DFT results

| Compound | Symmetry | Case | Theory | Remark | Result |
|---|---|---|---|---|---|
| tetragonal ZrCo₂BSi | #107 | carbon-on-boron substitution (CB), 1-in-5 replacement | GAM | doubtful: the average over energy may be far from the value at the Fermi level itself, and can even change the other way | density of states within about 0.4 eV of the Fermi level 0.587 states/eV per atom |
| trigonal PbClI | #156 | sheet, 2L | rev-vdW-DF2 | doubtful | electron affinity 3.99 eV |